Calculated properties

| formula | symmetry | system | theory | E_strained − E_unstrained [meV/atom] | mean in-plane stress (negative in compression) [GPa] |
|---|---|---|---|---|---|
| Mo4W3 | Fmmm | +0.8% biaxial strain parallel to (001) | EAM (force field) | 3.068 | 3.843 |
| Co4GeSi3 | R3 | +0.5% biaxial strain in the (0001) plane | MACE-MPA-0 (machine-learned potential) | 0.741 | 2.110 |
| Mn2Co3S2 | R-3m | -3% biaxial strain parallel to (0001) | PET-OMat-S (machine-learned potential) | 13.71 | -5.656 |
| NbWMo2 | Pm | +3% biaxial strain in the (001) plane, other dimensions held | PET-OMAD-S (machine-learned potential) | 44.65 | 14.10 |